First-principles data

La2Ir3Al [No. 166] | DFT-r2SCAN | avg. Bader charge (La) 1.39 e | avg. Bader charge (Ir) -1.54 e | avg. Bader charge (Al) 1.83 e
W2Ru5SiB2 [No. 127] | DFT-r2SCAN | avg. Bader charge (W) 0.95 e | avg. Bader charge (Ru) -0.45 e | avg. Bader charge (Si) 0.75 e | avg. Bader charge (B) -0.21 e
Hf2CuGe [P21/m] | DFT-r2SCAN | avg. Bader charge (Hf) 1.47 e | avg. Bader charge (Cu) -1.37 e | avg. Bader charge (Ge) -1.56 e
SrNi2Ir3 [P6/mmm] | DFT-r2SCAN | avg. Bader charge (Sr) 1.40 e | avg. Bader charge (Ni) 0.11 e | avg. Bader charge (Ir) -0.54 e
C7H9N3O [P21/c] | r2SCAN+rVV10 | avg. Bader charge (C) 0.25 e | avg. Bader charge (H) 0.28 e | avg. Bader charge (O) -1.27 e | avg. Bader charge (N) -1.00 e
Ga2ZrCl6 [No. 14] | r2SCAN+rVV10 | avg. Bader charge (Ga) 0.78 e | avg. Bader charge (Zr) 2.43 e | avg. Bader charge (Cl) -0.67 e
type-II clathrate CsNa2Si17 | DFT-r2SCAN | avg. Bader charge (Cs) 0.75 e | avg. Bader charge (Na) 0.82 e | avg. Bader charge (Si) -0.14 e
K3MoF8 [No. 15] | r2SCAN+U | avg. Bader charge (K) 0.91 e | avg. Bader charge (Mo) 2.98 e | avg. Bader charge (F) -0.71 e
V2PdGa [No. 123] | DFT-r2SCAN | avg. Bader charge (V) 0.71 e | avg. Bader charge (Pd) -1.19 e | avg. Bader charge (Ga) -0.24 e
Ca3Zr2O7 [No. 63] | DFT-r2SCAN | avg. Bader charge (Ca) 1.59 e | avg. Bader charge (Zr) 2.64 e | avg. Bader charge (O) -1.44 e
LiScW2O8 [No. 15] | DFT-r2SCAN | avg. Bader charge (Li) 0.92 e | avg. Bader charge (Sc) 2.18 e | avg. Bader charge (W) 3.12 e | avg. Bader charge (O) -1.17 e
SrPd2Ag2Al [No. 65] | DFT-r2SCAN | avg. Bader charge (Sr) 1.42 e | avg. Bader charge (Pd) -0.86 e | avg. Bader charge (Ag) -0.54 e | avg. Bader charge (Al) 1.37 e
CrIr2Al8 [No. 71] | DFT-r2SCAN | avg. Bader charge (Cr) -0.97 e | avg. Bader charge (Ir) -5.18 e | avg. Bader charge (Al) 1.42 e
C36H34N4O4 [No. 2] | r2SCAN+rVV10 | avg. Bader charge (C) 0.19 e | avg. Bader charge (H) 0.09 e | avg. Bader charge (O) -1.20 e | avg. Bader charge (N) -1.32 e
Ca3MgBr2Cl6 [No. 12] | r2SCAN+rVV10 | avg. Bader charge (Ca) 1.59 e | avg. Bader charge (Mg) 1.75 e | avg. Bader charge (Br) -0.77 e | avg. Bader charge (Cl) -0.83 e
MgHf2Pt2 [P4/mbm] | DFT-r2SCAN | avg. Bader charge (Mg) 1.44 e | avg. Bader charge (Hf) 1.68 e | avg. Bader charge (Pt) -2.40 e
CaAu2Sn3 [No. 12] | DFT-r2SCAN | avg. Bader charge (Ca) 1.43 e | avg. Bader charge (Au) -1.09 e | avg. Bader charge (Sn) 0.25 e
Ti2TaPb [P4/mmm] | DFT-r2SCAN | avg. Bader charge (Ti) 0.91 e | avg. Bader charge (Ta) -0.72 e | avg. Bader charge (Pb) -1.09 e
TiTa2Nb2B6 [No. 65] | DFT-r2SCAN | avg. Bader charge (Ti) 1.54 e | avg. Bader charge (Ta) 1.12 e | avg. Bader charge (Nb) 1.09 e | avg. Bader charge (B) -0.99 e
Th2Zn17-type Pr2Fe17 [R-3m] | DFT-r2SCAN | avg. Bader charge (Pr) 1.41 e | avg. Bader charge (Fe) -0.17 e
Pt4Cu3Sb [I4/mmm] | DFT-r2SCAN | avg. Bader charge (Pt) -0.52 e | avg. Bader charge (Cu) 0.38 e | avg. Bader charge (Sb) 0.94 e
CaBiCr2O6 [No. 31] | r2SCAN+U | avg. Bader charge (Ca) 1.60 e | avg. Bader charge (Bi) 2.05 e | avg. Bader charge (Cr) 1.93 e | avg. Bader charge (O) -1.25 e
YMg5Rh2 [No. 71] | DFT-r2SCAN | avg. Bader charge (Y) 1.66 e | avg. Bader charge (Mg) 1.28 e | avg. Bader charge (Rh) -4.04 e
NH4AsO2 [No. 14] | r2SCAN+rVV10 | avg. Bader charge (N) -1.26 e | avg. Bader charge (H) 0.51 e | avg. Bader charge (As) 1.76 e | avg. Bader charge (O) -1.26 e